Calculated properties

Within DFT-HSE06, InGaAsSb [Pmm2] (-1.5% uniaxial strain along [100]) is found to have a theoretical lowest direct band-gap energy E_dir of 0.225 eV.
Within DFT (LDA), CuAl4Si [R-3m] is found to have a D(E) averaged from about 0.2 eV below to about 0.2 eV above EF of 0.303 states/eV per atom.
Within MACE-MPA-0+D3(BJ) (machine-learned potential), MgCd2Zn3Se6 [Cm] is found to have a formation energy of -0.72 eV/atom.
MgZn2As2 [P-3m1] was studied in PBEsol+D3(BJ), where its formation energy equals -0.30 eV/atom.